{"formula": "reaction Mo((CH3)3CN)2(N(CH3)2)2* → Mo((CH3)3CN)2(CH3NCH2)(N(CH3)2)* + H* on Mo(110) precovered with 9.1 O per nm²", "case": "simulation cell of 1.75 nm² in the surface plane", "xc": "optB88-vdW//rev-vdW-DF2", "remark": "the same calculation in rev-vdW-DF2 missed its lab check on clean surfaces' barriers; the barrier may be too high, as the path starts above the reactants' lowest state; the layer rearranges into a higher form than its reference, and a lower one may exist", "energy of the transition state relative to the gas-phase reactant [eV]": -2.48, "energy of the transition state less that on the clean surface, both relative to the gas [eV]": 1.71}
{"formula": "CoH(PF3)4* → Co(PF3)4* + H* on Al/Co-terminated CoAl(110)", "xc": "RPBE//rev-vdW-DF2", "energy of the transition state relative to the gas-phase reactant [eV]": 1.09}
{"formula": "the reaction RuO4* → RuO3* + O* on Ru(0001) precovered with 5.9 CO per nm²", "case": "1.02 nm² cell", "xc": "r2SCAN+rVV10//rev-vdW-DF2", "remark": "the same calculation in rev-vdW-DF2 missed its lab check on clean surfaces' barriers", "energy of the transition state relative to the gas-phase reactant [eV]": -4.75}
{"formula": "reaction TiCpCl3* → Ti(cyclo[CCHCHCHCH])Cl3* + H* on Si-terminated C54-TiSi2(111) precovered with 7.3 CH3 per nm²", "case": "simulation cell of 1.36 nm² in the surface plane", "xc": "rev-vdW-DF2", "remark": "this method missed its lab check on clean surfaces' barriers; the surface itself rearranges; counts from the reactant's rearranged layer; the top may be too high, as its layer is in a higher form than the reactant's; may include a further rebuilding of the surface", "energy of the transition state relative to the gas-phase reactant [eV]": 1.63, "energy of the transition state less that on the clean surface, both relative to the gas [eV]": 1.27}
{"formula": "surface reaction Si2H6* → SiH3SiH2* + H* over Rh(111) in the presence of 1.9 adsorbed acac groups per nm²", "case": "1.57 nm² cell, acac: acetylacetonate", "xc": "optB88-vdW//rev-vdW-DF2", "remark": "the same calculation in rev-vdW-DF2 missed its lab check on clean surfaces' barriers; any barrier to entering the layer is left out; the saddle is mainly another motion than the bond's breaking", "energy of the transition state relative to the gas-phase reactant [eV]": 0.05}
{"formula": "elementary step BH2OC(CF3)(CHC(CF3)(O))* → BHOC(CF3)(CHC(CF3)(O))* + H* over the Ir(211) slab", "xc": "r2SCAN+rVV10//rev-vdW-DF2", "remark": "the same calculation in rev-vdW-DF2 missed its lab check; the barrier may be far too high, as the path may not begin at the reactant's lowest pose", "energy of the transition state relative to the gas-phase reactant [eV]": -3.07}
{"formula": "reaction Ni(tmeda)Cl2* → Ni(CH3N(CH2)CH2CH2N(CH3)CH3)Cl2* + H* on Ni/Si-terminated NiSi(111) precovered with 2.6 Si per nm²", "case": "1.54 nm² cell, tmeda: tetramethylethylenediamine", "xc": "RPBE//rev-vdW-DF2", "remark": "may be bound too weakly, as this method favours another spin", "energy of the transition state relative to the gas-phase reactant [eV]": 1.73}
{"formula": "reaction AlH3(N(CH3)3)* → AlH2(N(CH3)3)* + H* on Al-terminated θ-CuAl2(001) precovered with 2.2 acac per nm²", "case": "1.83 nm² cell, acac: acetylacetonate", "xc": "RPBE//rev-vdW-DF2", "remark": "the layer has a lower arrangement that the search missed; the barrier may be too high, as the path starts above the reactants' lowest state; the layer rearranges into a higher form than its reference, and a lower one may exist", "energy of the transition state relative to the gas-phase reactant [eV]": 1.12}
{"formula": "the reaction SiH2Cl2* → SiHCl2* + H* on Co/Si-terminated CoSi(100) precovered with 8.5 Cl per nm²", "case": "1.17 nm² cell", "xc": "r2SCAN+rVV10//rev-vdW-DF2", "remark": "the same calculation in rev-vdW-DF2 missed its lab check on clean surfaces' barriers; the surface itself rearranges; the energy of spin polarization is rev-vdW-DF2's; getting through the layer probably has a higher barrier; the slab's lower magnetic state isn't used; the top lies below the separated reactants or products", "energy of the transition state relative to the gas-phase reactant [eV]": 0.48}
{"formula": "splitting of chemisorbed Si2H6 into adsorbed SiH3SiH2 and a hydrogen adatom on Si-terminated Mo3Si(110)", "xc": "rev-vdW-DF2", "remark": "this method missed its lab check; the barrier may be too low, as DFT didn't follow the whole path", "energy of the transition state relative to the gas-phase reactant [eV]": -1.39}
{"formula": "reaction Al(C2H5)3* → Al(C2H5)2* + C2H5* on Al/Ni-terminated NiAl(110) precovered with 6.4 Cl per nm²", "case": "simulation cell of 0.94 nm² in the surface plane", "xc": "rev-vdW-DF2", "remark": "this method missed its lab check on clean surfaces' barriers; the layer rearranges into a higher form than its reference, and a lower one may exist; the search may have missed a lower arrangement of the layer", "energy of the transition state relative to the gas-phase reactant [eV]": -0.65}
{"formula": "SiCl3CH3* dissociation into CH3* and SiCl3* on Cu(111)", "xc": "RPBE//rev-vdW-DF2", "remark": "a lower path, on which other bonds change too, may exist; only an estimate, as no saddle converged; further bonds break past the saddle", "energy of the transition state relative to the gas-phase reactant [eV]": 2.72}